Calculations on an In atom (bonded to 6 O; 3.48 Å from the defect) at an O vacancy holding one H (charge +1; as H on metal; the missing O was bonded to 4 In; nearest metals In at 2.1 Å, In at 2.2 Å, In at 2.6 Å, In at 3.0 Å and In at 3.5 Å) in amorphous indium zinc oxide with an atomic In:Zn ratio of 2:1 with r2SCAN (remark: such values missed their lab check, which had only other elements; a learned potential made the glass; the sign means little, as η is near 1) yield a C_Q(¹¹⁵In) of 185 MHz and an asymmetry parameter of the nuclear quadrupole interaction of 0.92.
Calculations on an In atom (bonded to 5 O; 3.20 Å from the defect) at interstitial H (charge -1; as H on metal; nearest metals In at 1.9 Å, In at 1.9 Å, Ga at 2.8 Å, Ga at 2.9 Å and In at 3.2 Å) in amorphous In-Ga-Zn-O (In:Ga:Zn = 4:2:3) with HSE06 on r2SCAN geometries (remark: such values missed their lab check, which had only other elements; a learned potential made the glass; usually not the lowest form at this charge) yield a C_Q(¹¹⁵In) of 212 MHz.
Calculations on an In atom (bonded to 6 O at 2.11 to 2.35 Å) (the 2nd highest in coupling of 3 such) in amorphous In-Ga-Zn-O (In:Ga:Zn = 5:1:3) (quenched sample no. 1, free of defects) with LAK on r2SCAN geometries (remark: such values missed their lab check, which had only other elements; a learned potential made the glass) yield a C_Q(¹¹⁵In) of 132 MHz.
With r2SCAN with semicore states, we obtain for an In atom (bonded to 5 O at 2.09 to 2.17 Å) in low-density amorphous InGaZnO₄ (5.24 g/cm³) (quenched sample no. 3, free of defects) (remark: such values missed their lab check, which had only other elements; a learned potential made the glass) a C_Q(¹¹⁵In) of 284 MHz.
With LAK on r2SCAN geometries, we obtain for an In atom (neighbours O at 2.07, 2.08, 2.19, 2.20 and 2.24 Å; nearest metal Ga at 3.28 Å; 2.59 Å from the defect) at an O vacancy (charge +2; the missing O was bonded to 2 In and 1 Ga; nearest metals Ga at 1.8 Å, In at 2.5 Å, In at 2.6 Å, In at 2.9 Å and In at 3.4 Å) in amorphous In-Ga oxide (In:Ga = 2:1) (remark: such values missed their lab check, which had only other elements; a learned potential made the glass; includes a lasting rearrangement of the glass) a C_Q(¹¹⁵In) of 210 MHz and an asymmetry parameter of the nuclear quadrupole interaction of 0.81.
With HSE06 on r2SCAN geometries, we obtain for an In atom (with a share of the trapped electrons; neighbours O at 2.10, 2.17 and 2.28 Å; nearest metal Ga at 2.66 Å; 1.72 Å from the defect) at an O vacancy holding one H (charge -1; as H on metal; the missing O was bonded to 1 In, 2 Ga and 1 Zn; nearest metals Ga at 1.3 Å, In at 1.7 Å, Zn at 2.7 Å, Ga at 3.1 Å and Zn at 3.3 Å) in amorphous In-Ga-Zn-O (In:Ga:Zn = 2:1:3) (remark: such values missed their lab check, which had only other elements; a learned potential made the glass; metals trap two of the electrons, and in HSE06 such forms are almost never as stable as charge +1; the sign means little, as η is near 1) a C_Q(¹¹⁵In) of -331 MHz and an asymmetry parameter of the nuclear quadrupole interaction of 0.93.
Calculations on an In atom (bonded to 5 O; to 6 O without the defect; 2.76 Å from the defect) at an O vacancy holding one H (charge +1; as H on metal; the missing O was bonded to 1 In, 1 Ga and 2 Zn; nearest metals Ga at 1.7 Å, Zn at 2.1 Å, Zn at 2.3 Å, In at 2.8 Å and Ga at 3.5 Å) in amorphous In-Ga-Zn-O (In:Ga:Zn = 1:3:2) with r2SCAN (remark: such values missed their lab check, which had only other elements; a learned potential made the glass) yield a C_Q(¹¹⁵In) of 353 MHz and an asymmetry parameter of the nuclear quadrupole interaction of 0.44.
With LAK on r2SCAN geometries, we obtain for an In atom (bonded to 5 O; 3.38 Å from the defect) at an O vacancy holding one H (charge -1; as H on metal; the missing O was bonded to 4 In; nearest metals In at 1.9 Å, In at 2.0 Å, In at 2.3 Å, In at 2.3 Å and Ga at 3.5 Å) in amorphous In-Ga-Zn-O (In:Ga:Zn = 3:1:2) (remark: such values missed their lab check, which had only other elements; a learned potential made the glass; metals trap two of the electrons, and in HSE06 such forms are almost never as stable as charge +1) a C_Q(¹¹⁵In) of -149 MHz.
With r2SCAN, we obtain for an In atom (bonded to 5 O at 2.07 to 2.24 Å) in amorphous In-Ga-Zn-O (In:Ga:Zn = 10:1:1) (quenched sample no. 2, free of defects) (remark: such values missed their lab check, which had only other elements; a learned potential made the glass) a C_Q(¹¹⁵In) of -270 MHz and an asymmetry parameter of the nuclear quadrupole interaction of 0.73.
With LAK on r2SCAN geometries, we obtain for an In atom (bonded to 6 O at 2.06 to 2.43 Å) in amorphous indium gallium oxide with an atomic In:Ga ratio of 1:1 (quenched sample no. 2, free of defects) (remark: such values missed their lab check, which had only other elements; a learned potential made the glass) a C_Q(¹¹⁵In) of -210 MHz.
With r2SCAN with semicore states, we obtain for an In atom (bonded to 5 O at 2.07 to 2.22 Å) in amorphous In-Ga-Zn oxide (In:Ga:Zn = 1:1:2) (defect-free, quenched sample 3) (remark: such values missed their lab check, which had only other elements; a learned potential made the glass) a C_Q(¹¹⁵In) of -182 MHz.
Calculations on an In atom (bonded to 6 O at 2.10 to 2.34 Å) in amorphous In-Ga-Zn-O (In:Ga:Zn = 3:1:1) (quenched sample no. 4, free of defects) with r2SCAN (remark: such values missed their lab check, which had only other elements; a learned potential made the glass) yield a C_Q(¹¹⁵In) of -197 MHz and an asymmetry parameter of the nuclear quadrupole interaction of 0.60.
Calculations on an In atom (bonded to 6 O; 3.86 Å from the defect) at an O vacancy (charge +2; the missing O was bonded to 3 In; nearest metals In at 2.1 Å, In at 2.5 Å, In at 3.3 Å, In at 3.4 Å and In at 3.5 Å) in amorphous In₂O₃ (a-In₂O₃) with HSE06 on r2SCAN geometries (remark: such values missed their lab check, which had only other elements; a learned potential made the glass; includes a lasting rearrangement of the glass) yield a C_Q(¹¹⁵In) of 173 MHz.
With r2SCAN with semicore states, we obtain for an In atom (bonded to 6 O at 2.13 to 2.41 Å) in amorphous In-Ga-Zn-O (In:Ga:Zn = 4:1:1) (quenched sample no. 1, free of defects) (remark: such values missed their lab check, which had only other elements; a learned potential made the glass; the sign means little, as η is near 1) a C_Q(¹¹⁵In) of 161 MHz.
Calculations on an In atom (with a share of the trapped electrons; neighbours O at 2.07, 2.10 and 2.11 Å; nearest metal In at 2.86 Å; 4.0 Å from the defect) at an O vacancy holding one H (charge -1; as H on metal; the missing O was bonded to 1 In and 2 Ga; nearest metals Ga at 1.9 Å, In at 2.0 Å, Ga at 2.7 Å, Zn at 3.1 Å and Zn at 3.3 Å) in amorphous In-Ga-Zn-O (In:Ga:Zn = 2:1:1) with LAK on r2SCAN geometries (remark: such values missed their lab check, which had only other elements; a learned potential made the glass; it may ionize in a larger cell; metals trap two of the electrons, and in HSE06 such forms are almost never as stable as charge +1) yield a C_Q(¹¹⁵In) of 215 MHz and an asymmetry parameter of the nuclear quadrupole interaction of 0.60.
Calculations on an In atom (bonded to 5 O; 2.33 Å from the defect) at an O vacancy (charge 0; the missing O was bonded to 3 In; nearest metals In at 1.8 Å, In at 1.9 Å, In at 2.3 Å, Zn at 3.1 Å and Zn at 3.2 Å) in amorphous indium zinc oxide with an atomic In:Zn ratio of 1:5 with HSE06 on r2SCAN geometries (remark: such values missed their lab check, which had only other elements; a learned potential made the glass; the sign means little, as η is near 1) yield a C_Q(¹¹⁵In) of -308 MHz.